First-principles data

the gas-phase reaction As(NMe2)3 + HF → AsF(NMe2)2 + HNMe2 by transition-state theory on r2SCAN-D4//PBE0-D3(BJ) (remark: not checked against measurements; the reactants first form a complex; the barrier from the reactants' complex may be much higher) → decadic logarithm of the rate per molecule (s⁻¹) at T = 200 °C with 100 Pa of the co-reactant 3.8, decadic logarithm of the rate per molecule (s⁻¹) at T = 300 °C with 100 Pa of the co-reactant 3.6, decadic logarithm of the rate per molecule (s⁻¹) at T = 400 °C with 100 Pa of the co-reactant 3.4